Rb$_2$Hg$_7$ (P$\bar{3}$m1, No. 164), r2SCAN lattice parameters and atomic positions / LAK + Boltzmann transport with a constant relaxation time (remark: the same calculation in r2SCAN missed its lab check on Hall coefficients for a constant mean free path) / normal Hall coefficient at 295 K (low field along a, negative for n-type conduction): -5.47 ×10⁻¹⁰ m³/C / ordinary Hall coefficient R$_0$ in the low-field limit (T = 295 K, H ∥ c, negative for electrons): 6.83 ×10⁻¹⁰ m³/C / ordinary R$_H$ at 295 K (low-field limit, directional average, negative if electron-like): -1.37 ×10⁻¹⁰ m³/C